At the DFT (r2SCAN) level, an O atom (bonded to 3 Ga; 3.56 Å from the defect) at interstitial H (charge -1; as a hydroxyl; nearest metals Ga at 2.5 Å, Ga at 2.5 Å, Ga at 2.8 Å, Ga at 2.9 Å and Ga at 3.1 Å) in Ga2O3 in the amorphous phase (remark: not checked against measurements; a learned potential made the glass; metals trap two of the electrons; without the cell's charged background, about 0.2 eV higher per unit of positive charge; with the core hole its sign may differ) shows an O 1s XPS binding energy shift (initial-state approximation) referenced to the mean of all O sites in the defect-free film of 0.18 eV and an O 1s BE shift (initial state only, same atom, defective minus pristine) of 0.01 eV.
According to DFT (r2SCAN), an O atom (bonded to 3 Ga; 2.87 Å from the defect) at an O vacancy (charge 0; the missing O was bonded to 3 Ga; nearest metals Ga at 1.4 Å, Ga at 1.8 Å, Ga at 2.2 Å, Ga at 3.4 Å and Ga at 3.4 Å) in a-InGaO (In:Ga = 1:5) (remark: not checked against measurements; a learned potential made the glass; with the core hole its sign may differ) has an O 1s XPS binding energy shift (initial-state approximation) referenced to the mean of all O sites in the defect-free film of 0.10 eV and an O 1s BE shift (initial state only, same atom, defective minus pristine) of 0.06 eV.
According to DFT (r2SCAN), an O atom (bonded to 3 In and 1 Zn; 3.24 Å from the defect) at an O vacancy with one H 3.9 Å away (charge +1; as H on metal; the missing O was bonded to 1 In and 3 Zn; the metals nearest to the vacant site are Zn at 2.0 Å, Zn at 2.1 Å, Zn at 2.4 Å, In at 2.5 Å and In at 3.0 Å) in amorphous indium gallium zinc oxide with an atomic ratio of In:Ga:Zn = 3:1:1 (remark: not checked against measurements; a learned potential made the glass; without the cell's charged background, about 0.2 eV higher per unit of positive charge; with the core hole its sign may differ) has an O 1s XPS binding energy shift (initial-state approximation) referenced to the mean of all O sites in the defect-free film of 0.27 eV and an O 1s BE shift (initial state only, same atom, defective minus pristine) of 0.14 eV.
At the DFT (r2SCAN) level, an O atom (neighbours Zn at 1.99 Å (which has 4 O), Zn at 2.07 Å (3 O), In at 2.11 Å (5 O), In at 2.22 Å (6 O); 3.22 Å from the defect) at an O vacancy (charge 0; the missing O was bonded to 4 Zn; nearest metals Zn at 1.6 Å, Zn at 1.7 Å, Zn at 1.8 Å, Zn at 1.8 Å and Ga at 3.5 Å) in amorphous indium gallium zinc oxide with an atomic ratio of In:Ga:Zn = 1:1:4 (remark: not checked against measurements; a learned potential made the glass; with the core hole its sign may differ) shows an O 1s XPS binding energy shift (initial-state approximation) referenced to the mean of all O sites in the defect-free film of 0.35 eV and an O 1s BE shift (initial state only, same atom, defective minus pristine) of 0.08 eV.
At the DFT (r2SCAN) level, an O atom (bonded to 3 In and 1 Zn; 2.93 Å from the defect) at an O vacancy holding two H (charge +2; as one H on metal and a hydroxyl; the missing O was bonded to 3 In; nearest metals In at 2.0 Å, In at 2.3 Å, In at 2.7 Å, Zn at 2.8 Å and In at 3.5 Å) in a-InZnO (In:Zn = 5:1) (remark: not checked against measurements; a learned potential made the glass; without the cell's charged background, about 0.2 eV higher per unit of positive charge; with the core hole its sign may differ) shows an O 1s XPS binding energy shift (initial-state approximation) referenced to the mean of all O sites in the defect-free film of 0.40 eV and an O 1s BE shift (initial state only, same atom, defective minus pristine) of 0.10 eV.
According to DFT (r2SCAN), an O atom (bonded to 4 Zn; 3.64 Å from the defect) at interstitial H (charge +1; as a hydroxyl; nearest metals Zn at 2.5 Å, Zn at 2.5 Å, In at 2.6 Å, Zn at 2.9 Å and Zn at 2.9 Å) in a-InZnO (In:Zn = 1:1) (remark: not checked against measurements; a learned potential made the glass; without the cell's charged background, about 0.2 eV higher per unit of positive charge; with the core hole its sign may differ) has an O 1s XPS binding energy shift (initial-state approximation) referenced to the mean of all O sites in the defect-free film of -0.04 eV and an O 1s BE shift (initial state only, same atom, defective minus pristine) of -0.03 eV.
At the DFT (r2SCAN) level, an O atom (bonded to 1 In and 2 Ga; to 1 In and 3 Ga without the defect; 3.05 Å from the defect) at an O vacancy (charge +2; the missing O was bonded to 2 In and 1 Ga; nearest metals In at 2.2 Å, In at 2.3 Å, Ga at 2.8 Å, Ga at 3.3 Å and Ga at 3.5 Å) in a-InGaO (In:Ga = 1:2) (remark: not checked against measurements; a learned potential made the glass; includes a lasting rearrangement of the glass; without the cell's charged background, about 0.2 eV higher per unit of positive charge; with the core hole its sign may differ) shows an O 1s XPS binding energy shift (initial-state approximation) referenced to the mean of all O sites in the defect-free film of -0.07 eV and an O 1s BE shift (initial state only, same atom, defective minus pristine) of -0.32 eV.
According to DFT (r2SCAN), an O atom (bonded to 1 In, 1 Ga and 1 Zn; 3.07 Å from the defect) at an O vacancy with one H 2.6 Å away (charge -1; as H on metal; the missing O was bonded to 2 In and 2 Zn; the metals nearest to the vacant site are In at 1.6 Å, In at 2.0 Å, Zn at 2.2 Å, Zn at 2.3 Å and Ga at 3.4 Å) in amorphous InGaZnO4 with a low mass density of 5.24 g cm⁻³ (remark: not checked against measurements; a learned potential made the glass; metals trap two of the electrons, and in HSE06 such forms are almost never as stable as charge +1; without the cell's charged background, about 0.2 eV higher per unit of positive charge; with the core hole its sign may differ) has an O 1s XPS binding energy shift (initial-state approximation) referenced to the mean of all O sites in the defect-free film of -0.55 eV and an O 1s BE shift (initial state only, same atom, defective minus pristine) of -0.04 eV.
At the DFT (r2SCAN) level, an O atom (bonded to 1 In, 1 Ga and 1 Zn; 2.99 Å from the defect) at an O vacancy (charge 0; the missing O was bonded to 1 In, 1 Ga and 1 Zn; nearest metals In at 1.8 Å, Ga at 2.0 Å, Zn at 2.2 Å, In at 3.3 Å and In at 3.5 Å) in amorphous indium gallium zinc oxide with an atomic ratio of In:Ga:Zn = 2:3:1 (remark: not checked against measurements; a learned potential made the glass; includes a lasting rearrangement of the glass; with the core hole its sign may differ) shows an O 1s XPS binding energy shift (initial-state approximation) referenced to the mean of all O sites in the defect-free film of -0.42 eV and an O 1s BE shift (initial state only, same atom, defective minus pristine) of 0.04 eV.
According to DFT (r2SCAN), an O atom (bonded to 1 In and 3 Zn; 2.74 Å from the defect) at an O vacancy holding one H (charge +1; as H on metal; the missing O was bonded to 1 In and 2 Zn; nearest metals Zn at 1.9 Å, In at 1.9 Å, Zn at 2.4 Å, In at 3.4 Å and In at 3.5 Å) in a-InZnO (In:Zn = 2:1) (remark: not checked against measurements; a learned potential made the glass; without the cell's charged background, about 0.2 eV higher per unit of positive charge; with the core hole its sign may differ) has an O 1s XPS binding energy shift (initial-state approximation) referenced to the mean of all O sites in the defect-free film of -0.13 eV and an O 1s BE shift (initial state only, same atom, defective minus pristine) of 0.17 eV.
At the DFT (r2SCAN) level, an O atom (bonded to 3 In; 3.91 Å from the defect) at an O vacancy holding one H (charge +1; as H on metal; the missing O was bonded to 3 In; nearest metals In at 2.1 Å, In at 2.2 Å, In at 2.3 Å, In at 3.1 Å and In at 3.2 Å) in In2O3 in the amorphous phase (remark: not checked against measurements; a learned potential made the glass; without the cell's charged background, about 0.2 eV higher per unit of positive charge; with the core hole its sign may differ) shows an O 1s XPS binding energy shift (initial-state approximation) referenced to the mean of all O sites in the defect-free film of 0.11 eV and an O 1s BE shift (initial state only, same atom, defective minus pristine) of 0.32 eV.
At the DFT (r2SCAN) level, an O atom (bonded to 1 In, 2 Ga and 1 Zn; 2.39 Å from the defect) at interstitial H (charge -1; as a hydroxyl; nearest metals Ga at 2.4 Å, Ga at 2.7 Å, Ga at 2.7 Å, In at 2.7 Å and In at 2.8 Å) in amorphous indium gallium zinc oxide with an atomic ratio of In:Ga:Zn = 1:3:2 (remark: not checked against measurements; a learned potential made the glass; metals trap two of the electrons, and in HSE06 such forms are almost never as stable as charge +1; without the cell's charged background, about 0.2 eV higher per unit of positive charge; with the core hole its sign may differ) shows an O 1s XPS binding energy shift (initial-state approximation) referenced to the mean of all O sites in the defect-free film of 0.55 eV and an O 1s BE shift (initial state only, same atom, defective minus pristine) of -0.07 eV.
At the DFT (r2SCAN) level, an O atom (bonded to 2 In, 1 Ga and 1 Zn; to 3 In and 1 Zn without the defect; 1.91 Å from the defect) at an O vacancy (charge +2; the missing O was bonded to 1 In, 1 Ga and 1 Zn; nearest metals Ga at 1.8 Å, Zn at 2.1 Å, In at 2.4 Å, Zn at 3.3 Å and In at 3.4 Å) in amorphous indium gallium zinc oxide with an atomic ratio of In:Ga:Zn = 5:1:3 (remark: not checked against measurements; a learned potential made the glass; without the cell's charged background, about 0.2 eV higher per unit of positive charge; with the core hole its sign may differ) shows an O 1s XPS binding energy shift (initial-state approximation) referenced to the mean of all O sites in the defect-free film of 0.21 eV and an O 1s BE shift (initial state only, same atom, defective minus pristine) of 0.19 eV.
At the DFT (r2SCAN) level, an O atom (bonded to 2 In and 1 Ga; 3.60 Å from the defect) at interstitial H (charge -1; as a hydroxyl; nearest metals Ga at 2.4 Å, Ga at 2.5 Å, In at 2.5 Å, Ga at 3.3 Å and Ga at 3.5 Å) in amorphous In-Ga-Zn oxide (In:Ga:Zn = 1:4:1) (remark: not checked against measurements; a learned potential made the glass; the structure isn't a minimum in HSE06; metals trap two of the electrons, and in HSE06 such forms are almost never as stable as charge +1; includes a lasting rearrangement of the glass; without the cell's charged background, about 0.2 eV higher per unit of positive charge; with the core hole its sign may differ) shows an O 1s XPS binding energy shift (initial-state approximation) referenced to the mean of all O sites in the defect-free film of 0.01 eV and an O 1s BE shift (initial state only, same atom, defective minus pristine) of -0.12 eV.